the reactant complex of the gas-phase abstraction WH2Cp2 + OH → WHCp2 + H2O (doublet spin state) was studied in ωB97X-D3(BJ), where its entropy minus the summed entropies of the isolated reactants, all at 1 bar and 298 K equals -120.3 J/(mol K), its bond length d_W–O of the additional bond between the two reacting species equals 1.95 Å, its bond order (Mayer) of the additional W···O bonding interaction between the reactants equals 1.11, its sum of Hirshfeld charges on the atoms of the first reactant equals 0.23 e and its net spin population on the first reactant fragment equals 0.91. Within ωB97X-D3(BJ), the product complex of the gas-phase oxygen transfer CoCp(CO) + N2O → CoOCp(CO) + N2 (triplet spin state) is found to have an entropy minus the summed entropies of the isolated reactants, all at 1 bar and 298 K of -102.7 J/(mol K), a sum of Hirshfeld charges on the atoms of the first reactant of 0.29 e and a net spin population on the first reactant fragment of 1.10.